{"formula": "PtHf₃S₃Se₅", "sg": "P3m1", "case": "-2% equibiaxial strain in (0001)", "xc": "rVV10", "remark": "doubtful: the gap is so narrow that the bands may be crossed or inverted", "calculated smallest direct gap [eV]": 0.997}
{"formula": "TlAgGeCl₆", "sg": "P312", "xc": "BLYP", "volume [Å³/atom]": 32.2}
{"formula": "Mo₃S₄Se₂", "sg": "P3m1", "case": "with the lattice vectors of Zr₃S₄Se₂", "xc": "PBEsol+SOC", "calculated band gap [eV]": 0.00}
{"formula": "cesium silver gold iodide (Cs₆AgAu₃I₂)", "sg": "I4mm", "xc": "r²SCAN", "density [g/cm³]": 5.597, "mean distance to the nearest neighbour [Å]": 3.795, "lattice constant a [Å]": 6.271, "lattice constant c [Å]": 26.41, "mean distance from Au to its 14 nearest neighbours [Å]": 4.047, "mean distance from Ag to its 14 nearest neighbours [Å]": 4.066}
{"formula": "HfTaNi4Si4", "sg": "Cmmm", "case": "at 10 GPa", "xc": "r²SCAN", "lowest optical phonon at the zone centre (negative if imaginary) [cm⁻¹]": 105.2}
{"formula": "VMoS₂Se₂", "sg": "P3m1", "xc": "HSE06+D3(BJ)", "elastic constant C44 [GPa]": 25.08, "largest spin moment on one atom [μB]": 1.064, "Poisson's ratio (Hill average)": 0.216}
{"formula": "gallium aluminum phosphide (Ga₃AlP₄)", "sg": "P3m1", "xc": "r²SCAN+D3(BJ)", "volume [Å³/atom]": 20.3}
{"formula": "KH₄WNS₄", "sg": "I-4", "xc": "PET-MAD-S 1.6+D3(BJ) (machine-learned potential)", "energy of formation [eV/atom]": -0.68}
{"formula": "Sn₅GeSi₄C₂", "sg": "Cm", "case": "+1% equibiaxial strain in (001)", "xc": "mBJ", "calculated band gap [eV]": 0.00}
{"formula": "scandium silver selenide (ScAgSe₂)", "sg": "P-3m1", "case": "at a pressure of 2 GPa", "xc": "PBEsol", "remark": "without LO-TO splitting", "top optical phonon [cm-1]": 268}
{"formula": "Si₇C", "sg": "P-4m2", "case": "-0.8% equibiaxial strain in (110)", "xc": "r²SCAN", "strain normal to the (110) plane [%]": 0.573}
{"formula": "BaMgIn₃ intermetallic", "sg": "I-4m2", "xc": "r²SCAN+rVV10", "calculated band gap [eV]": 0.00}
{"formula": "calcium cadmium phosphide (CaCd₂P₂)", "sg": "P-3m1", "xc": "PBEsol", "remark": "doubtful", "mean electronic relative permittivity": 12.55, "long-wavelength refractive index (mean over directions)": 3.543}
{"formula": "Ti2BTe", "sg": "R-3m", "xc": "HSE06", "volume [Å³/atom]": 16.0}
{"formula": "Cu₃Au₃Ga₂ intermetallic", "sg": "Fmmm", "xc": "r²SCAN", "remark": "doubtful: the cell and its end members may not have kept one structure", "energy of mixing from Cu3Ga and Au3Ga in the Pm-3m structure [meV/atom]": -2.195}
{"formula": "Ag₂BaSiSe₄", "sg": "I-42m", "xc": "PET-OMAD-S (machine-learned potential)", "lowest optical phonon at the zone centre (negative if imaginary) [cm⁻¹]": -47.91}
{"formula": "Cd3SnTe4", "sg": "I-42m", "xc": "PET-OMAD-S (machine-learned potential)", "remark": "doubtful: the cell is unstable against strain in DFT", "elastic constant C11 [GPa]": 42.41, "elastic constant C12 [GPa]": 35.52, "elastic constant C13 [GPa]": 33.82, "elastic constant C33 [GPa]": 41.10, "elastic constant C44 [GPa]": -29.06}
{"formula": "Mg₄Ca₂Te₃S₃", "sg": "C2/m", "xc": "WC", "remark": "doubtful: it includes the strain energy of another functional's geometry", "energy of mixing from CaMg2S3 and CaMg2Te3 in the P-3m1 structure [meV/atom]": 86.45}
{"formula": "Cs₂SeS₂", "sg": "Cmc2₁", "xc": "PBEsol", "elastic Debye temperature [K]": 145.4}
{"formula": "N2H8AtCl", "sg": "F-43m", "case": "at 6 GPa", "xc": "r²SCAN", "lowest optical phonon at the zone centre (negative if imaginary) [cm⁻¹]": 116.8, "mean electronic relative permittivity": 3.472, "long-wavelength refractive index (mean over directions)": 1.863, "birefringence (extraordinary less ordinary index)": 0.000}
{"formula": "Gadox (gadolinium oxysulphide)", "xc": "WC", "net moment [μB/atom]": 2.80}
{"formula": "NaGeNO", "sg": "Pmmn", "xc": "MACE-MPA-0 (machine-learned potential)", "bulk modulus [GPa]": 96}
{"formula": "Ca₃MgCu₂ intermetallic", "sg": "P4/mmm", "case": "-1% equibiaxial strain in (100)", "xc": "r²SCAN", "remark": "without LO-TO splitting", "top optical phonon [cm-1]": 214}
{"formula": "FeBr4", "sg": "Cmmm", "xc": "LDA", "volume [Å³/atom]": 22.2}